When Mg₈CuAs₆ (P31m) is calculated with r²SCAN, the energy of formation is -0.64 eV/atom. We ran r²SCAN on ScGa2N3 (P3m1) and found that its energy of formation is -1.13 eV/atom. We ran r²SCAN+rVV10 on YAl₃S₆ (Cc) and found that its energy of formation is -1.44 eV/atom. We ran r²SCAN+U on Li₂V(PO₄)F₂ (Pna2₁) and found that its energy of formation is -2.80 eV/atom.